formula & case & method & remark & added area-specific resistance vs. the undoped boundary [fΩ m²] & specific resistance [fΩ m²] & mean electron reflectivity [%] & ballistic Landauer conductance per unit area [×10¹⁵ S/m²] \\
\hline
Si impurity in a Σ7 [1̄11](321) symmetric tilt boundary of BCC Mo & substitutional solute on the Mo site, 2.69 atoms nm⁻² & r2SCAN + Landauer transport & this method missed its lab check on pure metals' clean boundaries; the solute changed the boundary's structure; may not be converged & 0.33 & 1.10 & 56.6 & 0.5163 \\